Calculated properties

1. Al1 As1 Ga1 N1 (P3m1, #156): DFT (LDA) DOS within ~0.4 eV of E_F 0.095 states/eV per atom
2. Cr1 Se4 Ta1 (P-6m2, #187), vanadium incorporated on the tantalum sublattice, 1 out of 4: rev-vdW-DF2 DOS within ~0.4 eV of E_F 0.441 states/eV per atom, spin polarisation of the electronic states near the Fermi level -2.18 %, net spin magnetic moment per cell 1.74 Bohr magnetons, maximum site-projected spin moment 0.958 Bohr magnetons
3. Co3NiSi8 (Pm-3m), neutral Si vacancy, 24-atom cell: WC DOS within ~0.4 eV of E_F 0.380 states/eV per atom
4. Hf3TaNb2N6 (P3m1), S substituting for N (site 1 of 6), 5.56% S: DFT (PBEsol) DOS within ~0.4 eV of E_F 0.318 states/eV per atom
5. Hf4 N3 (I4/mmm, #139), neutral missing nitrogen atom (site 2 of 2), 35-atom host supercell: vdW-DF-cx DOS within ~0.4 eV of E_F 0.487 states/eV per atom
6. O6 Re1 W1 (P4/mmm, #123), neutral tungsten-on-rhenium antisite defect, 32-atom host supercell: PW91 DOS within ~0.4 eV of E_F 0.135 states/eV per atom
7. Ta2W3Ge2Si8 (Fmm2), Bi substituting for Ge, 16.7% Bi: DFT (PBEsol) DOS within ~0.4 eV of E_F 0.259 states/eV per atom
8. N3 Nb1 Ta1 V1 (Amm2, #38), carbon incorporated on the nitrogen sublattice (next to 2 Ta and 4 V), with 6.67% carbon: DFT (PBEsol) (remark: doubtful) DOS within ~0.4 eV of E_F 0.220 states/eV per atom
9. HfTiN2 (P2/m), neutral Hf vacancy (site 2 of 2), 24-atom cell: r2SCAN+rVV10 DOS within ~0.4 eV of E_F 0.301 states/eV per atom
10. Hf1 S2 Te2 W1 (P3m1, #156), antimony incorporated on the tellurium sublattice (next to 3 W), 1 out of 8: DFT (LDA) DOS within ~0.4 eV of E_F 0.559 states/eV per atom
11. Pd1 Pt1 Se2 Te2 (Pm, #6), neutral platinum-on-selenium antisite defect (next to 1 Pd and 2 Pt), 24-atom host supercell: DFT (PBE) DOS within ~0.4 eV of E_F 0.367 states/eV per atom
12. Nb2 S3 Se5 W2 (P3m1, #156), chlorine incorporated on the selenium sublattice (site 3 of 5), with 20% chlorine: GFN1-xTB (tight binding) DOS within ~0.4 eV of E_F 0.429 states/eV per atom
13. CaIn2 (P63/mmc): SCAN DOS within ~0.4 eV of E_F 0.164 states/eV per atom
14. HfZrSe2Te2 (P3m1), neutral Zr vacancy, 24-atom cell: DFT (PBE) (remark: doubtful: the cell, or its vacuum, may be too small for this result) DOS within ~0.4 eV of E_F 0.252 states/eV per atom
15. Mo2 S1 Se7 Ta2 (P3m1, #156), neutral missing molybdenum atom (site 2 of 2), 36-atom host supercell: PBE+D3(BJ) DOS within ~0.4 eV of E_F 0.615 states/eV per atom
16. H2 Lu1 (I4/mmm, #139), neutral missing lutetium atom, biaxial ε_∥ = -2% on (001), 24 atoms/cell: LAK DOS within ~0.4 eV of E_F 0.175 states/eV per atom